PBE0@PBE gives ZnGeO2 (P4mm) a computed smallest direct gap of 3.631 eV.